First-principles data

1. AuCuSn₂ [P-3m1, #164], mercury substituting for gold (Hg_Au), with 16.7% mercury: GGA-PBEsol lattice constant a 4.261 Å, lattice constant c 5.242 Å, mean distance from the doped site to its 8 nearest neighbours 2.857 Å, change in volume per atom 1.554 %
2. ordered Cd₀.₂₅Hg₀.₂₅Zn₀.₅S [P3m1, #156], ε_biaxial = +2.4%, strain plane (0001): GGA-PBEsol lattice constant a 4.039 Å, lattice constant c 12.88 Å
3. Na₂LiRh₃O₆ [C2/m, #12], fluorine substituting for oxygen (F_O) (site 2 of 2), site fraction 1/18: GGA-PBE lattice constant a 5.441 Å, lattice constant b 9.378 Å, lattice constant c 5.430 Å, mean distance from the doped site to its 6 nearest neighbours 2.313 Å, change in volume per atom 1.469 %
4. Fe₃Pt₃Pd₂Ni₄ [Pmm2, #25], manganese substituting for nickel (Mn_Ni) (site 4 of 4), with 25% manganese: GGA-PBE lattice constant a 3.763 Å, lattice constant b 3.801 Å, lattice constant c 11.31 Å, mean distance from the doped site to its 12 nearest neighbours 2.703 Å, change in volume per atom 1.740 %